Calculated properties

Zr substituting for Ti in TiV5 (C2/m) (1 in 4) was studied in MS-PBEl, where its density of states within about 0.4 eV of the Fermi level equals 1.549 states/eV per atom.